DFT results

Hf2 N4 Ta1 Zr1 (I-4m2, No. 119) by SevenNet-l3i5 (machine-learned potential) → bulk modulus 279 GPa
rock-salt YS (Fm-3m), at 0.5 GPa by PBEsol (remark: without LO-TO splitting) → top optical phonon 303 cm-1